cubic GaAuTi [F-43m, cubic] by LDA -> lowest q = 0 optical phonon frequency ν<sub>opt</sub> (minus sign if imaginary) 191.4 cm⁻¹
tetragonal manganese disilicide (MnSi<sub>2</sub>) [P4/mmm, tetragonal] by rVV10 -> lowest q = 0 optical phonon frequency ν<sub>opt</sub> (minus sign if imaginary) 228.6 cm⁻¹
tetragonal Al<sub>3</sub>Mo<sub>4</sub> [I4/mmm, tetragonal] by PET-OMat-S (machine-learned potential) -> lowest q = 0 optical phonon frequency ν<sub>opt</sub> (minus sign if imaginary) 104.2 cm⁻¹
Sn2GeSi5 [P3m1], +1.6% biaxial strain in the (0001) plane, other dimensions held by HSE06 -> lowest q = 0 optical phonon frequency ν<sub>opt</sub> (minus sign if imaginary) 51.45 cm⁻¹
KNa2PO3S [Cm] by r2SCAN -> lowest q = 0 optical phonon frequency ν<sub>opt</sub> (minus sign if imaginary) 85.31 cm⁻¹, direction-averaged optical dielectric constant 2.644, orientationally averaged refractive index in the long-wavelength limit 1.626
tetragonal Cu<sub>4</sub>AlRh [P4/mmm, tetragonal] by PBEsol -> lowest q = 0 optical phonon frequency ν<sub>opt</sub> (minus sign if imaginary) 131.1 cm⁻¹
orthorhombic ScLuGe<sub>2</sub> [Amm2, orthorhombic] by PBEsol -> lowest q = 0 optical phonon frequency ν<sub>opt</sub> (minus sign if imaginary) 101.9 cm⁻¹, λ 0.264, mean free path of electrons at room temperature 8.542 nm
cubic Cu<sub>2</sub>Ti [Fd-3m, cubic] by EAM (force field) -> lowest q = 0 optical phonon frequency ν<sub>opt</sub> (minus sign if imaginary) 66.84 cm⁻¹
orthorhombic HfSr<sub>2</sub>O<sub>4</sub> [Pbam, orthorhombic], (001) in-plane biaxial strain of +3% by PBEsol -> lowest q = 0 optical phonon frequency ν<sub>opt</sub> (minus sign if imaginary) 58.63 cm⁻¹
monoclinic ordered PbSnSeS<sub>0.5</sub>Te<sub>0.5</sub> [Cm, monoclinic] by r2SCAN -> lowest q = 0 optical phonon frequency ν<sub>opt</sub> (minus sign if imaginary) 12.89 cm⁻¹
rhombohedral ordered Sc<sub>0.5</sub>In<sub>0.5</sub>N [R-3m, rhombohedral] by r2SCAN -> lowest q = 0 optical phonon frequency ν<sub>opt</sub> (minus sign if imaginary) 139.0 cm⁻¹, directionally averaged lattice thermal conductivity κ<sub>L</sub> at room temperature 14.47 W m-1 K-1, phonon thermal conductivity κ<sub>ph</sub> in the plane normal to c at room temperature 15.02 W m-1 K-1, κ<sub>L</sub> along the c axis at room temperature 13.36 W m-1 K-1, directionally averaged lattice thermal conductivity at room temperature without isotope scattering 14.48 W m-1 K-1
WMo3Se8 [P-6m2] by rVV10 -> lowest q = 0 optical phonon frequency ν<sub>opt</sub> (minus sign if imaginary) 15.53 cm⁻¹